Sr2BN2H [Pnma] by r2SCAN meta-GGA => volume 16.4 Å³/atom
SrMgZn2 [P6_3/mmc] by r2SCAN meta-GGA => volume 25.3 Å³/atom
Cu2RuO5 [P4mm] by r²SCAN+rVV10 => volume 17.6 Å³/atom
RbTlCuBr4 [P2_1] by r²SCAN+U+rVV10 => volume 31.3 Å³/atom
SrEuTiO4 [I4mm] by r2SCAN meta-GGA => volume 13.4 Å³/atom
DyNi4P2 [P42/mnm] by r2SCAN meta-GGA => volume 12.7 Å³/atom
LaY2Co9 [R-3m] by r2SCAN meta-GGA => volume 15.1 Å³/atom
YSc2Ga4 [I4/mmm] by r2SCAN meta-GGA => volume 19.9 Å³/atom
Hf3NiP2 [Pnma] by r2SCAN meta-GGA => volume 16.2 Å³/atom
Pd12Cu6In [R-3] by r2SCAN meta-GGA => volume 14.2 Å³/atom
Ba5Sn2P6 [Pbam] by r²SCAN+rVV10 => volume 30.4 Å³/atom
Li2(SH)(SeH) [Pmc2_1] by r2SCAN meta-GGA => volume 17.0 Å³/atom